DFT results

aqueous equilibrium [MoOF5]⁻ + HF ⇌ [MoF6(OH)]⁻
functional: LC-ωPBE-D3(BJ)/SMD//B3LYP-D4 with no outer waters
remark: not checked against measurements, and ωB97M-V/SMD's mean absolute error on binding constants is 8.1 log units
log K at 25 °C: -21.2

aqueous equilibrium [MoO(OH)3(H2O)] + Cl⁻ + H⁺ ⇌ [MoOCl(OH)2(H2O)2]
functional: ωB97M-V/C-PCM//B3LYP-D4 with no outer waters and a literature proton hydration energy
remark: not checked against measurements, and ωB97M-V/SMD's mean absolute error on binding constants is 8.1 log units
log K at 25 °C: 4.5

complexation reaction [MoO2(C2O4)(H2O)2] + C2H2O4 → [MoO2(C2HO4)2(H2O)2] in water, ligand, in any protonation state: oxalate
functional: LC-ωPBE-D3(BJ)/SMD//B3LYP-D4 with no outer waters
remark: not checked against measurements, and ωB97M-V/SMD's mean absolute error on binding constants is 8.1 log units
log K at 25 °C: -4.6

complexation of aqueous [Si(OH)4] by HF to form [SiF(OH)3] with loss of H2O
functional: DLPNO-CCSD(T)/CBS//B3LYP-D4 plus ωB97M-V/SMD solvation with no outer waters
remark: not checked against measurements, and ωB97M-V/SMD's mean absolute error on binding constants is 8.1 log units
log K at 25 °C: 6.7